Simulation summary

amorphous SiOCN with 11 at.% H (Si40O40N18C10H14 model), reaction Si-C + HBr → Si-Br + H-C of one molecule with one Si-C bond, at one 2.03 Å bond picked for a low transition state, with the attacked Si bonded to 1 O, 1 N and 2 C, and the leaving C to 4 Si at angles of 99°, 115° and 116° to the bond, at the transition state | r²SCAN+rVV10 (remark: the glass is a bond-switching model; the highest of 2 saddles) | Bader charge on the attacked Si atom: 2.89 e | net Bader charge on the departing C: -2.43 e | AIM charge on the bromine atom from the reactant molecule: -0.54 e | Bader charge of the transferred hydrogen: 0.24 e
Ir(111)-(2×2)-O (θ = 1/4, fcc sites), Ir atom (bonded to 5 C, and to O and 3 Ir of the surface) of intact adsorbed (1,3-cyclohexadiene)(methylcyclopentadienyl)iridium, at a coverage of 0.98/nm² | PBEsol ΔSCF on r²SCAN+rVV10 geometries (remark: not checked against measurements; partly dissociated, with a bond stretched by over 18%; a bond of the surface opens; less sure for a transition metal in a compound) | core-level Ir 4f7/2 binding-energy shift (relative to Ir bonded to 9 C in gaseous Ir(MeCp)(chd), after adding the adsorbate-free surface's work function): 0.23 eV
Ag (Fm-3m), free-standing 0.71 nm thick (111) film, 3 atomic layers thick, top surface covered by an ordered nitrogen overlayer at 6.9 atoms nm⁻², T = 300 K, current ∥ [1-21] | RPBE on rescaled r²SCAN geometries (remark: not checked against measurements) | ballistic conductance per unit width: 3.54 G₀/nm | ballistic electrical conductance divided by cross-section area: 0.376 ×10¹⁵ S/m² | ballistic conductance per area normalized to the bulk value: 0.453 | electrical conductivity normalized to the bulk value for the same constant relaxation time: 0.225 | G_bal/G_bal,clean along the same crystal direction: 0.434
BP:C (F-43m, N_C = 6.7×10²⁰ cm⁻³, 1.56% of P sites), periodically repeated neutral dopants, lattice constants fixed at the undoped r2SCAN values | r²SCAN (remark: not checked against measurements) | SOC-induced change in E_VBM − EF (undoped host, rigid-band approximation, same hole concentration): 0.013 eV
reaction MoHCp(CO)3* + O* → MoH(CO)3* + cyclo[CH(O)CHCHCHCH]* on Mo(110) precovered with 11.4 O per nm², A = 1.75 nm² | rev-vdW-DF2 (remark: this method missed its lab check on clean surfaces' barriers; a bond is so stretched that an adsorbate may be little more than its pieces; it may split as it lands; the layer rearranges into a lower form than its reference; the layer has a lower arrangement that the search missed; the barrier may be far too high, as the path may not begin at the reactant's lowest pose; only an estimate, as no saddle converged) | activation energy relative to the separately adsorbed reactants: 3.64 eV
bare hexagonal La2O3(0001), ligand transfer O* + SOCl2 → O-SOCl* + Cl*, which hands Cl to a top La atom (originally bonded to 6 O), 1.20 nm² cell | r²SCAN+rVV10 (remark: not checked against measurements) | adsorption energy before reaction (negative if bound): -0.99 eV | reaction energy relative to the separated reactants: -2.46 eV
Al3Hf (I4/mmm), free-standing 1.49 nm diameter [100] nanowire, D0₂₂ structure, 40 atoms per repeat, Al30Hf10, 300 K, current along the wire axis | PBEsol on rescaled r²SCAN geometries (remark: not checked against measurements; partly reconstructed from the ideal cut; functionals differ widely on its moments) | ballistic conductance at -0.2 eV relative to the Fermi level: 6.75 G₀ | ballistic conductance at -0.1 eV relative to the Fermi level: 6.01 G₀ | ballistic conductance at +0.1 eV relative to the Fermi level: 6.96 G₀ | ballistic conductance at +0.2 eV relative to the Fermi level: 7.36 G₀
In-Ga-Zn oxide (amorphous, 3:1:1 metal atomic ratio), O atom (neighbours In at 2.08 Å (which has 5 O), In at 2.20 Å (6 O), In at 2.22 Å (5 O), In at 2.34 Å (5 O); 2.47 Å from the defect) at an O vacancy (charge +2; the missing O was bonded to 3 In and 1 Zn; nearest metals In at 2.2 Å, In at 2.4 Å, Zn at 2.7 Å, In at 2.7 Å and Zn at 2.9 Å), spectrum broadened by 1 eV, photon energies calibrated using the experimental ZnO peak | r²SCAN with half a core hole (remark: such values missed their lab check; a learned potential made the glass) | O K-edge XANES onset energy at σ = 0.25 Mb: 531.10 eV | O K-edge XAS intensity-weighted average energy (IWAE, 528–548 eV): 538.34 eV | energy of the 1st of 2 peaks in the oxygen K-edge X-ray absorption spectrum: 533.1 eV | absorption peak position E_peak at the O K edge (peak 2 of 2): 540.5 eV
cleavage of Si2H6* into SiH3SiH2* + H* on a TaSi2(10-12) slab terminated by Si and pre-covered by 7.9 CH3 per nm², A = 1.53 nm² | harmonic transition-state theory on rev-vdW-DF2 (remark: this method missed its lab check on clean surfaces' barriers; the surface itself rearranges; the layer rearranges into a higher form than its reference, and a lower one may exist; an adsorbed state may be short-lived; the layer has a lower arrangement that the search missed; the barrier may be too low, as DFT didn't follow the whole path) | lg(k_rev/s⁻¹) at 300 °C, site-normalised, unit coverages: 0.8
*CH3CH(CH3)OH → *CH3CH(CH3)O + *H on C2H5*-precovered Ru(0001), 4.9 C2H5* nm⁻², A = 1.02 nm² | rev-vdW-DF2 (remark: this method missed its lab check on clean surfaces' barriers; the layer has a lower arrangement that the search missed; the search may have missed a lower arrangement of the layer; any barrier to entering the layer is left out) | TS energy vs. gas-phase reactant: 0.03 eV
Si monovacancy near the interface between Si3N4 and Si(001), 5.4 Å into the Si from interface 1, Si coordination 4 | HSE (remark: one site in one model; this method missed its lab check) | isotropic hyperfine coupling constant A_iso of the 29Si nucleus with the most spin density, charge state -1: -347.3 MHz
RuO4 adsorbate on the clean (100) surface of copper, coverage 0.99 × 10¹⁴ cm⁻², molecular state | rev-vdW-DF2 | shortest bond from adsorbate O to surface Cu: 1.93 angstrom
hydroxylated rutile SnO2(110), with 4.7 terminal OH and 4.7 bridging OH per nm², reaction O-Sn(NMe2)3* + OH → O-Sn(NMe2)2(OH)* + NMe2 (ligand's substitution by a radical; following O-H* + Sn(NMe2)4 → O-Sn(NMe2)3* + HNMe2; the grafted Sn is bonded to one O and one OH of the surface), 1.29 nm² cell | r²SCAN+rVV10 (remark: sensitive to the slab's thickness; the starting surface has a lower form) | zero-point vibrational contribution to the energy of reaction, from isolated reactants to isolated products: 0.03 eV
wurtzite AlN (P63mc), (S_N–V_Al) defect complex, M_tot = 3 μ_B at q = +1, M_tot = 2 μ_B at q = 0 | r²SCAN (remark: the spin is unsure; from an extrapolated curve; such barriers missed their lab check, and real ones can be far lower) | classical hole capture barrier at charge 0 from the configuration coordinate diagram: 0.06 eV
Bi_1 on monolayer WS2 | rev-vdW-DF2 (remark: the same calculation in r2SCAN+rVV10 missed its lab check on metal adatoms; a closer site of lower spin may have been missed) | adatom adsorption energy, E_ads = E(slab+atom) − E(slab) − E(atom): -0.334 eV
amorphous In-Ga oxide (In:Ga = 2:1), H atom (neighbours Ga at 1.55 Å (which has 3 O); nearest O at 2.70 and 2.78 Å) at an O vacancy holding one H (charge +1; as H on metal; the missing O was bonded to 2 In and 2 Ga; nearest metals Ga at 1.8 Å, Ga at 2.6 Å, In at 2.7 Å, Ga at 3.5 Å and Ga at 3.5 Å) | LAK on r²SCAN geometries (remark: such values missed their lab check, which had only other elements; a learned potential made the glass; includes a lasting rearrangement of the glass) | nuclear quadrupole coupling constant C_Q of ²H: 0.083 MHz | electric field gradient asymmetry parameter: 0.06
polar o-ZrO2 co-doped on the cation sublattice with Al (3.12%) and V (3.12%), stress-free, Zr30AlVO64 SQS supercell, one configuration | HSE (remark: not checked against measurements) | calculated energy band gap (counting any defect levels): 3.50 eV
AlH3(N(CH3)3) on the Al-terminated Ni2Al3(10-11) surface | detailed balance with unit sticking on r²SCAN+rVV10//rev-vdW-DF2 (remark: the same calculation in rev-vdW-DF2 missed its lab check on binding energies) | log10 k_des (s⁻¹) at 200 °C: -6.8 | log10 k_des (s⁻¹) at 300 °C: -2.5 | log10 k_des (s⁻¹) at 400 °C: 0.5
MgO (Fm-3m), (F_O–Sc_Mg) defect complex, charge 0, spin 1, about Cs symmetry, nucleus: O with 6 Mg at 2.10 to 2.14 Å, 3.59 Å from the atom with the most spin, mean of 2 alike | HSE (remark: the ground state is unsure) | isotropic hyperfine parameter a for ¹⁷O: -18.3 MHz | electron–nuclear dipolar coupling constant T for ¹⁷O (A∥ = A_iso + 2T): -1.01 MHz | ¹⁷O NQCC: 0.29 MHz | asymmetry parameter η: 0.71 | integrated spin magnetization in the atom's Voronoi volume: 0.021 electrons | s contribution to the site's PAW-sphere spin magnetisation: 0.004 electrons
hydroxylated monoclinic HfO2(-111) with terminal and bridging OH densities of 2.3 and 2.3 nm⁻² respectively, band of the O-H stretch of hydrogen-bonded OH bonded to two Hf (the 3rd highest in wavenumber of 3 such; one mode per cell) at the reacting site after the step O-H* + TaCl5 → O-TaCl4* + HCl, simulation cell of 1.3 nm² | r²SCAN+rVV10 (remark: not checked against measurements; the product may have lower forms) | IIR per cell (E ⊥ surface): 25 km/mol
H-terminated Si(111), reaction Ga(CH3)3(g) + H* → Ga(CH3)2* + CH4(g) (exchange with a surface group; the two bonds swap partners) at a surface Si atom, surface supercell of 1.15 nm² | r²SCAN+rVV10 (remark: not checked against measurements) | Ea (relative to the adsorbed state): 1.11 eV | TS energy vs. separated reactants: 0.74 eV | barrier for the back reaction of the adsorbed products: 1.81 eV | overall energy barrier including desorption (largest rise from any state to a later one): 1.11 eV
antipolar Pbca Hf0.5Zr0.5O2 (100) slab in vacuum (6 cation layers), indexing cell: 10.0 × 5.2 × 5.1 Å, cation order: alternating Hf/Zr planes, HF coverage: 1 per 27 Å² cell on each face | r²SCAN+rVV10 (remark: not checked against measurements; sensitive to the arrangement of H; the k-mesh can miss a band edge) | electron affinity from the bulk CBM, averaged over both surfaces: 3.76 eV
the reaction SiH2I2* → SiHI2* + H* on Si-terminated tetragonal MoSi2(112) precovered with 5.6 I per nm², 1.24 nm² cell | harmonic transition-state theory on r²SCAN+rVV10//rev-vdW-DF2 (remark: the same calculation in rev-vdW-DF2 missed its lab check on clean surfaces' barriers; the surface itself rearranges; the barrier may be far too high, as the path may not begin at the reactant's lowest pose; the layer rearranges into a higher form than its reference, and a lower one may exist; the search may have missed a lower arrangement of the layer) | log10 of the forward rate constant in s⁻¹ at 200 °C: -1.6 | log10 of the forward rate constant in s⁻¹ at 300 °C: 1.0 | log10 of the forward rate constant in s⁻¹ at 400 °C: 2.8
(Be, Ti)-codoped AlN in the rocksalt structure (12.5% and 12.5% of cation sites, respectively), stress-free, Al36Be6Ti6N48 SQS supercell, one configuration | r²SCAN+rVV10 | average Bader charge of Al: 2.54 e | average Bader charge of Ti: 2.10 e | average Bader charge of Be: 1.75 e | average Bader charge of N: -2.39 e